(11-20) MgCdHg2Te4 surface (space group #160), 9.2 Å film
functional: HSE06 hybrid DFT
CBM depth below vacuum: 3.8 eV

(100) Co2Pt surface (space group #62), 5.1 Å film
functional: MACE-MPA-0 (machine-learned potential)
E_surf: 2.3 J/m2

SrIrCuZn (space group R3m), (11-20) surface, 10.7 Å film
functional: mBEEF
work function φ: 3.6 eV

DyCd (space group Pm-3m)
functional: DFT (PBEsol)
lattice parameter along the a axis: 3.719 Å
ρ: 8.875 g/cc
⟨d_NN⟩: 3.221 Å
shortest interatomic distance d_min: 3.221 Å
experimental value: a = 3.716 Å (CsCl type, 298 K)

MnCoPdNi (space group #131)
functional: r2SCAN meta-GGA
lattice parameter along the a axis: 3.752 Å
c-axis lattice parameter: 7.270 Å

SrWO4 (space group #15), substitutional Lu impurity at the Sr site, 1 in 4
functional: r2SCAN meta-GGA
ΔE_sub: 0.9 eV

Cs3AgF4 (space group #71), neutral vacant Cs site (8-fold site), 32-atom cell
functional: DFT (PBEsol)
total spin magnetic moment of the cell: 1 Bohr magnetons
largest atomic spin magnetic moment: 0.262 Bohr magnetons

La3CoGa3Ge2 (space group #189)
functional: r2SCAN meta-GGA
density of states N(E) averaged over approximately E_F ± 0.2 eV: 0.375 states/eV per atom
spin polarization around the Fermi energy: 22.48 %
largest atomic spin magnetic moment: 0.824 Bohr magnetons

Mg3Ga (space group P-6m2), (11-20) surface, 4.8 Å film
functional: DFT-LDA
remark: doubtful: it includes the strain energy of another functional's geometry
E_surf: 0.8 J/m2

Na2LiTeF (space group #123)
functional: DFT (PBEsol)
Hill-averaged shear modulus G_H: 22.65 GPa
E_Hill: 55.69 GPa
isotropic Poisson ratio (VRH): 0.230
longitudinal wave velocity of the polycrystalline aggregate: 4.262 km/s
polycrystalline shear wave velocity: 2.525 km/s
Debye temperature from elastic constants: 313.9 K

MgZrPdAg (space group #216), neutral vacant Mg site, 32-atom cell, from the pure elements
functional: PET-OMat-S (machine-learned potential)
defect formation energy: 2.1 eV

SrMgZn (space group P-6m2), Cd substituting for Zn, 1 in 12
functional: r2SCAN meta-GGA
lattice parameter along the a axis: 4.862 Å
c-axis lattice parameter: 4.324 Å
average bond length at the dopant site (3 nearest neighbors): 2.881 Å
change in average atomic volume: 0.680 %